DFT results

Pb2Bi2S5 (space group P-3m1), isolated sheet, layer count 2 | v2-sregTM | ionization energy: 6.22 eV